crystal & symmetry & case & functional & remark & result \\
\hline
Cs$_{2}$AgAs & Cmcm, No. 63 & neutral interstitial Cu (Cu$_\text{i}$), pure-element reservoirs, 32-atom supercell & HSE06 & doubtful: it includes the strain energy of another functional's geometry & E$_{form}$ 1.98 eV \\
PtPd5Ag4 & P4/mmm & (110) surface, 5.9 Å film & r²SCAN & - & work function Φ 4.81 eV \\
Hf4Se5Te3 & Pm & - & HSE06+D3(BJ) & - & calculated widest band gap in the vicinity of the Fermi level 0.338 eV; calculated E$_{gap}$ (HOMO-LUMO) 0.338 eV \\
Ta8Cr & I4/mmm & neutral Ta vacancy (8-fold site), 27-atom cell & r²SCAN+rVV10+SOC & - & near-Fermi-level density of states (DOS, window half-width ≈ 0.4 eV) 1.179 states/eV per atom \\